formula  symmetry  theory  result
Na2TcH9  P-62m  r²SCAN  electron band mass 2.90 m_0
V4SnSiC2  P-6m2  r²SCAN  intraband plasma frequency 3.43 eV; Fermi-surface rms average of v_F 2.97 ×10⁵ m/s; product of resistivity and mean free path 14.4 ×10⁻¹⁶ Ω m²; min. plasma freq. 2.19 eV; largest principal plasma frequency 3.91 eV; ρλ product along the best axis 11.2 ×10⁻¹⁶ Ω m²